Simulation summary

formula, case, method, remark, out-of-plane IR intensity per cell [km/mol]
"β-Si₃N₄(0001) (NH₂: 6.0 nm⁻², NH: 6.0 nm⁻²)", "band of the antisymmetric N-H stretch of hydrogen-bonded NH2 bonded to Si (the higher in wavenumber of 2 such; one mode per cell) at the reacting site after the step N-MoF5* + NH3 → N-MoF4(NH2)* + HF (earlier: MoF6 binds at N-H and loses F as HF; one surface proton had also moved), computational cell 1.5 nm² in area", PBEsol, not checked against measurements; the product may have lower forms, 8.0